First-principles data

r²SCAN with spin–orbit coupling predicts that CsAgYBr₅ (cesium silver yttrium bromide) (space group C2/c, No. 15) has a valence-band spin splitting of 0.00 meV, a VB spin-splitting coefficient α of 0.00 eV Å, a CB spin splitting of 0.00 meV and a conduction-band spin-splitting coefficient α of 0.00 eV Å.

r²SCAN with spin–orbit coupling gives Na₂ZnSiO₄ (space group Pc, No. 7) a valence-band spin splitting of 3 meV and a CB spin splitting of 0.00 meV.

r²SCAN with spin–orbit coupling predicts that Na2PbSnF6 (space group R3) has a valence-band spin splitting of 1 meV, a CB spin splitting of 60 meV and a conduction-band spin-splitting coefficient α of 0.45 eV Å.

r²SCAN with spin–orbit coupling gives C₁₀H₁₂N₂O₄Zn (space group P2/c, No. 13) a valence-band spin splitting of 0.00 meV, a VB spin-splitting coefficient α of 0.00 eV Å, a CB spin splitting of 0.00 meV and a conduction-band spin-splitting coefficient α of 0.00 eV Å.